Simulation summary

tetragonal hafnium tantalum antimonide HfTa4Sb4 (I4/m, no. 87) by r2SCAN -> D(E) averaged from about 0.4 eV below to about 0.4 eV above EF 0.448 states/eV per atom, mixing energy relative to Hf5Sb4 and Ta5Sb4 in the I4/m structure 52.30 meV atom⁻¹
(11-20) rhombohedral zirconium niobium carbide ZrNb3C3 surface (R3m, no. 160), 4.7 Å slab by HISS -> theoretical electronic band gap 0.00 eV
monoclinic SnGe7Si4 (Pm, no. 6) by PET-OMAD-S (machine-learned potential) -> B0 68 GPa
MgZr2In (P4/mmm) by r2SCAN -> lattice parameter a 4.420 angstrom, lattice constant c 4.469 angstrom, ρ 6.115 g/cm3, mean nearest-neighbor separation 3.126 angstrom, average distance d_avg from Zr to the 12 nearest atoms 3.137 angstrom
ScCu4Al (F-43m), Sn substituting for Al, 1 in 4 by LDA -> D(E) averaged from about 0.4 eV below to about 0.4 eV above EF 0.299 states/eV per atom
Ti3Fe5RuSi2Ge (Cm) by PET-OMat-S+D3(BJ) (machine-learned potential) -> Hill shear modulus 147.1 GPa, Young's modulus (Voigt–Reuss–Hill average) 366.7 GPa, highest Gamma-point phonon wavenumber of the calculated cell 406.2 cm⁻¹, mixing energy relative to Ti3Fe5RuSi3 and Ti3Fe5RuGe3 in the Imm2 structure -0.178 meV atom⁻¹, Poisson's ratio νH in the Hill approximation 0.247, polycrystalline P-wave velocity 7.513 km/s
Sr2Pd2Ga (C2/c) by MACE-MPA-0 (machine-learned potential) (remark: without LO-TO splitting) -> maximum zone-center phonon frequency (no LO-TO splitting) 178 cm⁻¹
rhombohedral BaCa2Mg2In2 intermetallic (R-3m, no. 166), (11-20) facet, 12.7 Å slab by HSE06 -> workfunction 3.36 eV
hexagonal strontium tantalum oxide SrTa4O11 (P6_322, no. 182), Mo_Ta center (site 2 of 2), 1-in-8 replacement by HSE06 -> lattice parameter a 6.287 angstrom, lattice constant c 12.26 angstrom, doped-site bond distance d_avg, averaged over the 6 nearest neighbours 1.965 angstrom, lattice volume change on a per-atom basis -0.438 %
Co3Zn2Ge2, (0001) film, about 13 Å thick (on the ordered crystal's own axes), with Cd for the outermost Zn by PBEsol -> workfunction 3.93 eV
InSiS3, neutral Si_In center in a sheet, 30 atoms per supercell by PBEsol (remark: doubtful) -> total magnetization of the cell 0.094 μ_B, largest atomic spin magnetic moment 0.018 μ_B
Ge8SSe2Te5 (P1), neutral Se vacancy (site 2 of 2), 48-atom cell by HSE06 -> theoretical E_LUMO − E_HOMO 0.000 eV
(100) monoclinic magnesium hafnium oxide Mg2HfO4 surface (C2/m, no. 12), 10.6 Å slab by LDA -> conduction band minimum below the vacuum level 2.52 eV
sphalerite-type cadmium(II) telluride, Ge_Cd center, 1-in-16 replacement by PBEsol -> substitution energy 1.37 eV
monoclinic Au2Cl3F (C2, no. 5) by r2SCAN+D3(BJ) (remark: doubtful: the cell and its end members may not have kept one structure) -> mixing energy relative to AuF2 and AuCl2 in the Cmce structure -28.29 meV atom⁻¹
orthorhombic niobium molybdenum silicide NbMo2Si6 (C222, no. 21), substitutional vanadium impurity at the Mo site, 1-in-8 replacement by r2SCAN -> substitution energy -0.04 eV
CaTi2O4-type magnesium aluminium oxide, Ru_Al center, 1-in-12 replacement by PBEsol (remark: doubtful) -> theoretical largest gap near EF 2.013 eV
orthorhombic HfZr2Rh2NiAl3 (Amm2, no. 38) by MACE-MPA-0 (machine-learned potential) -> cell volume per atom 16.7 Å^3/atom
Pt5SSe8Te (P3m1), neutral Se-on-Pt antisite (site 1 of 5), 45-atom cell, from the pure elements by rVV10 -> ΔEf 1.51 eV
monoclinic copper gold fluoride CuAuF5 (C2/c, no. 15), Cl_F center (next to 1 Au), 1-in-20 replacement by LDA+U -> total magnetization of the cell 4 μ_B, largest atomic spin magnetic moment 0.731 μ_B
monoclinic indium zirconium selenide In2ZrSe3 (P2_1/m, no. 11), freestanding sheet, 2L by r2SCAN+rVV10+SOC -> valence band maximum below the vacuum level 4.20 eV
monoclinic gallium aluminum nitride Ga2Al3N5 (C2/m, no. 12) by HSE06 -> lattice parameter a 9.187 angstrom, b-axis lattice constant 4.103 angstrom, lattice constant c 6.493 angstrom, ρ 5.571 g/cm3, mean nearest-neighbor separation 2.026 angstrom, β (conventional cell) 135.0 deg
FeIrB (Fdd2) by MACE-MPA-0 (machine-learned potential) -> Hill shear modulus 57.93 GPa, Young's modulus (Voigt–Reuss–Hill average) 158.7 GPa, Poisson's ratio νH in the Hill approximation 0.369, polycrystalline P-wave velocity 4.798 km/s, transverse elastic wave velocity in the polycrystal 2.183 km/s, θD from elastic constants 321.9 K
triclinic CsHg2TlTeSe3 (P1, no. 1) by r2SCAN (remark: doubtful) -> hole effective mass (harmonic mean over directions) 1.345 mₑ